formula; space group; system; theory; remark; result
CdGa5Al5O16; Cm; neutral Ga vacancy (site 1 of 4), 27-atom cell; vdW-DF-cx; -; "net spin moment of the cell 3.001 μB; largest spin moment on one atom 0.462 μB"
ThRaN₂; P6₃/mmc; neutral V_N defect, 32-atom cell; optPBE-vdW; doubtful; "net spin moment of the cell 0.287 μB; largest spin moment on one atom 0.024 μB"
SrLi₂AsH; Cmcm; neutral V_H defect, 40-atom cell; MS-B86bl; -; "net spin moment of the cell 1 μB; largest spin moment on one atom 0.024 μB"
HfLa₂MgO₆; P2₁/c; N_O defect (site 3 of 3), 4.17% N; r2SCAN meta-GGA; -; "net spin moment of the cell 1 μB; largest spin moment on one atom 0.686 μB"
FeTi₂LaO₆; R3; neutral Ti_La defect, 40-atom cell; HSE06 hybrid DFT; doubtful; "net spin moment of the cell 13 μB; largest spin moment on one atom 3.693 μB"
Zn₂Pb₃S₅; Cm; Sb_S defect (site 3 of 5), 1 in 15; HLE17; doubtful: the moment doesn't fit the electron count, so bands are partly filled on this k-mesh; "net spin moment of the cell 0.556 μB; largest spin moment on one atom 0.103 μB"
Hf₂InCuO₆; R3; neutral In_Hf defect (site 1 of 2), 40-atom cell; r2SCAN+D3(BJ); doubtful; net spin moment of the cell 1 μB
orthorhombic perovskite VScO₃; -; neutral v_V defect, 40-atom cell; r2SCAN meta-GGA; -; "net spin moment of the cell 11 μB; largest spin moment on one atom 1.573 μB"
LuGe2TaO8; I-4; neutral Ge vacancy (site 1 of 2), 24-atom cell; r2SCAN meta-GGA; -; "net spin moment of the cell 4 μB; largest spin moment on one atom 0.752 μB"
alpha-yttrium fluorosulfide; -; As_S defect, 1 in 8; r2SCAN meta-GGA; -; "net spin moment of the cell 1 μB; largest spin moment on one atom 0.501 μB"
InHg₂AgTe₄; I-42m; Bi_Te defect, 1 in 16; r2SCAN+D3(BJ); doubtful: the moment doesn't fit the electron count, so bands are partly filled on this k-mesh; "net spin moment of the cell 0.594 μB; largest spin moment on one atom 0.121 μB"
Pb4S3Te; Cmmm; As substituting for S (site 2 of 2), 1 in 12; r2SCAN0; doubtful; "net spin moment of the cell 0.000 μB; largest spin moment on one atom 0.000 μB"